Simulation summary

SnGa3TlTa14C10 [P3m1] was studied in r2SCAN, where its density equals 13.46 g/cm³, its cohesive energy equals 7.53 eV/atom and its states at Fermi level equals 0.229 per eV per atom.
the (1 1 2) Pd6LaLiB surface [P42/mmc] was studied in r2SCAN, where its work function equals 3.8 eV.
Within r2SCAN, Ti4Co7Ge4 [P-43m] is found to have a largest atomic moment of 1.27 μB, a magnetisation of 0.34 T, a size of the spin polarisation at Fermi level of 43 % and a lead of parallel spins over the best other order of 19 meV per magnetic atom.
Within G0W0 with spin-orbit coupling, LiNaSbAsO6 [R3] is found to have a theoretical band gap of 6.1 eV.